- H-lanthanum orthoborate (P2₁/m, #11): PBE mean distance from the B site to its 3 nearest neighbours 1.383 Å